Fe3Ni2 (space group P4/mmm) by SCAN+rVV10 => N(E) within ~0.2 eV of EF 0.578 states/eV per atom, spin polarization near EF -54.71 %, largest single-site spin moment (m_max) 2.834 Bohr magnetons; vs observed: Fe0.6Ni0.4 (alloy, Fm-3m): ordered moment = 2.44 μB (polycrystal, for Fe, 298 K, disordered, neutron scattering)
monoclinic Ti2Ta2W2C3 (space group #12) by optB86b-vdW (remark: doubtful) => N(E) within ~0.2 eV of EF 0.329 states/eV per atom
Zr2InN (space group P63/mmc), -1% uniaxial strain along [0001] by DFT-r2SCAN => N(E) within ~0.2 eV of EF 0.406 states/eV per atom, strain energy 0.877 meV atom⁻¹, uniaxial stress σ (positive in tension) -1.770 GPa
hexagonal ZrCu2Sn (space group #194), -2.4% biaxial strain in the (0001) plane by DFT-HSE06 => N(E) within ~0.2 eV of EF 0.099 states/eV per atom
cubic MgTaRu2 (space group #225) by DFT-HSE06 => N(E) within ~0.2 eV of EF 0.515 states/eV per atom, average electron speed at the Fermi level 5.653 10⁵ m/s
monoclinic SrCaN4 (space group #5) by DFT-HSE06 => N(E) within ~0.2 eV of EF 0.389 states/eV per atom
L12 AuCu3 (space group #221), +3.6% shear strain between [001] and [110] by vdW-DF3-opt2 => N(E) within ~0.2 eV of EF 0.293 states/eV per atom, average electron speed at the Fermi level 8.619 10⁵ m/s, strain energy 2.809 meV atom⁻¹, shear stress 2.382 GPa
rhombohedral Hf2Zr2NbN5 (space group #166) by DFT-PBEsol (remark: doubtful) => N(E) within ~0.2 eV of EF 0.363 states/eV per atom
trigonal CuCo3Au3In3 (space group #156) by DFT-PBEsol => N(E) within ~0.2 eV of EF 0.878 states/eV per atom, spin polarization near EF -47.21 %, largest single-site spin moment (m_max) 1.412 Bohr magnetons
monoclinic HfZrTaSe6 (space group #8) by HSE06+D3(BJ) => N(E) within ~0.2 eV of EF 0.234 states/eV per atom
monoclinic Ni3Au2CuSn2 (space group #6), -1.2% uniaxial strain along [100] by r2SCAN+SOC => N(E) within ~0.2 eV of EF 0.520 states/eV per atom
orthorhombic Ta2Ir5Rh (space group #38) by DFT-PBEsol => N(E) within ~0.2 eV of EF 0.396 states/eV per atom
tetragonal CoNi2Sn (space group #123), on the lattice of RhNi2Sn by DFT-r2SCAN => N(E) within ~0.2 eV of EF 0.590 states/eV per atom, average electron speed at the Fermi level 3.432 10⁵ m/s, spin polarization near EF -15.82 %, largest single-site spin moment (m_max) 1.783 Bohr magnetons
trigonal Tl2LiMnH6 (space group #164) by DFT-PBEsol => N(E) within ~0.2 eV of EF 0.313 states/eV per atom, spin polarization near EF -99.84 %, largest single-site spin moment (m_max) 2.050 Bohr magnetons, magnetocrystalline anisotropy energy (MAE, easy axis positive) 0.017 meV atom⁻¹, K_MCA (> 0 for an easy axis) 0.236 MJ/m³, orbital moment m_orb of the most strongly magnetic element -0.008 Bohr magnetons
tetragonal Sc5FeAg4 (space group #123) by optB86b-vdW => N(E) within ~0.2 eV of EF 0.883 states/eV per atom
monoclinic Ta2Se3 (space group #11), +1% uniaxial strain along [100] by optB88-vdW => N(E) within ~0.2 eV of EF 0.431 states/eV per atom
orthorhombic HfTa4Mo (space group #38) by DFT-PBEsol => N(E) within ~0.2 eV of EF 1.314 states/eV per atom
orthorhombic Ba2RhPdSn4 (space group #38), -1.5% biaxial strain in the (100) plane by vdW-DF-C09 (remark: doubtful: the k-mesh, or the interpolation on it, may be too coarse) => N(E) within ~0.2 eV of EF 0.449 states/eV per atom
hexagonal Zr3Zn4Si2 (space group #189) by OFR2 => N(E) within ~0.2 eV of EF 0.688 states/eV per atom
LaAg2Ga2 (space group I4/mmm) by SCAN+rVV10 => N(E) within ~0.2 eV of EF 0.502 states/eV per atom
TaMo6 (space group I4/mmm) by DFT-r2SCAN => N(E) within ~0.2 eV of EF 0.445 states/eV per atom
Sc2Sn3N4 (space group P-3m1) by rSCAN => N(E) within ~0.2 eV of EF 0.116 states/eV per atom
orthorhombic Zn2GaIn (space group #51) by DFT (LDA) => N(E) within ~0.2 eV of EF 0.343 states/eV per atom
tetragonal FeIr4Cd3 (space group #123) by r2SCAN-L => N(E) within ~0.2 eV of EF 0.725 states/eV per atom, spin polarization near EF 4.89 %, largest single-site spin moment (m_max) 3.221 Bohr magnetons